Computed values

compound; space group; theory; electron MFP at 300 K [nm]
NdCu2Ge2; I4/mmm; phonons alone in PBEsol, at 300 K; 14.4
NaRu4O8; I4/m; phonons alone in PBEsol, at 300 K; 1.7
ThPtP; P-6m2; phonons alone in PBEsol, at 300 K; 2.3